We ran PBEsol ΔSCF on r2SCAN+rVV10 geometries on a C atom (in a molecule with no bond to the surface; bonded to 3 H and C) of intact adsorbed BuOH on (101) face of alpha-cristobalite SiO₂ carrying 4.9 hydroxyls per square nanometre as single silanols (surface coverage 0.61 nm⁻²) (remark: its lab check passed, but had no case like this) and found that its EB(C 1s) (adsorbate-free surface E_vac = 0, calibrated to one experimental line) is 290.26 eV.